Calculated properties

- perovskite cell of 8 BaTiO3 units with co-substitution of 2 Ba by Sr and 2 Ti by Hf, Cm (No. 8), single SQS cell at zero stress, a ≤ b ≤ c in the pseudocubic setting: PBEsol on r2SCAN+rVV10 geometries (remark: not checked against measurements) site-averaged aa component of the O Born effective charge tensor -2.99 e, site-averaged b-axis Born effective charge of oxygen -2.99 e, mean oxygen Born dynamical charge along c -2.80 e
- periodic (001) heterostructure of alternating B1-phase MgO and BeO layers, 2 and 1 cation planes in turn, stress-free, space group Cm, pseudocubic axes a ≤ b: PBEsol on r2SCAN+rVV10 geometries (remark: not checked against measurements; the rock-salt cell is probably only metastable; functionals give different forms of the rock-salt cell) site-averaged aa component of the O Born effective charge tensor -1.93 e, site-averaged b-axis Born effective charge of oxygen -1.93 e, mean oxygen Born dynamical charge along c -1.90 e
- perovskite BaTiO3 with 1 In_Ti and 1 Ta_Ti substitutions in 8 formula units, minimum-energy configuration among those sampled, fully optimized, Cm symmetry, a ≤ b ≤ c in pseudocubic notation: PBEsol on r2SCAN+rVV10 geometries (remark: not checked against measurements) site-averaged aa component of the O Born effective charge tensor -2.94 e, site-averaged b-axis Born effective charge of oxygen -2.94 e, mean oxygen Born dynamical charge along c -2.76 e
- rutile TiO2 codoped with 4 Mg_Ti and 8 Sb_Ti per 12 f.u., stress-free P42/mnm cell, most stable ordering found, in the frame of the ideal rutile cell with a ≤ b: PBEsol on r2SCAN+rVV10 geometries (remark: not checked against measurements) site-averaged aa component of the O Born effective charge tensor -1.95 e, site-averaged b-axis Born effective charge of oxygen -1.95 e, mean oxygen Born dynamical charge along c -2.09 e
- a (110) superlattice of rock-salt MgO and ZnO, 1 and 1 cation planes in turn, stress-free, space group P4/mmm, pseudocubic axes a ≤ b: PBEsol on r2SCAN+rVV10 geometries (remark: not checked against measurements) site-averaged aa component of the O Born effective charge tensor -2.18 e, site-averaged b-axis Born effective charge of oxygen -2.18 e, mean oxygen Born dynamical charge along c -2.19 e
- anatase TiO2 with 4 Zn for Ti and 8 Ta for Ti in 12 formula units, lowest arrangement found, stress-free, space group P-1, the ideal anatase cell's axes a ≤ b: PBEsol on r2SCAN+rVV10 geometries (remark: not checked against measurements) site-averaged aa component of the O Born effective charge tensor -2.63 e, site-averaged b-axis Born effective charge of oxygen -2.78 e, mean oxygen Born dynamical charge along c -2.43 e
- rutile TiO2 codoped with 1 Lu_Ti and 1 F_O per 16 f.u., most stable of the configurations tested, unstressed, monoclinic Cm, axes as in ideal rutile with a ≤ b: PBEsol on r2SCAN+rVV10 geometries (remark: not checked against measurements; the rutile cell can't hold a distortion that may lower it) site-averaged aa component of the O Born effective charge tensor -3.00 e, site-averaged b-axis Born effective charge of oxygen -3.00 e, mean oxygen Born dynamical charge along c -3.68 e, site-averaged aa component of the F Born effective charge tensor -1.74 e, site-averaged b-axis Born effective charge of fluorine -1.74 e, mean fluorine Born dynamical charge along c -1.84 e
- V/N co-substituted anatase TiO2 with 1 V on the Ti sublattice and 1 N on the O sublattice per 16 f.u., lowest-energy configuration found, zero stress, space group Pm, axes of the ideal anatase cell with a ≤ b: PBEsol on r2SCAN+rVV10 geometries (remark: not checked against measurements) site-averaged aa component of the O Born effective charge tensor -3.36 e, site-averaged b-axis Born effective charge of oxygen -3.10 e, mean oxygen Born dynamical charge along c -2.89 e, site-averaged aa component of the N Born effective charge tensor -0.94 e, site-averaged b-axis Born effective charge of nitrogen -4.85 e, mean nitrogen Born dynamical charge along c -2.19 e